Simulation summary

With RPBE, we obtain for Al2InN2As in #119 a density of states within about 0.4 eV of the Fermi level of 0.140 states/eV per atom.